| compound | system | theory | remark | (0/-1) charge transition level above the VBM of 4H-SiC [eV] |
|---|---|---|---|---|
| one C atom replacing Si in the vicinity of the SiO2/4H-SiC(1-100) interface | mixed C/O coordination (1 C, 3 O), 0.3 Å inside a-SiO2 from interface 1 | HISS | one site in one model; one charge is only metastable; involves a charge that breaks a bond of the interface's own; the same calculation in HSE06 missed its lab check | 4.43 |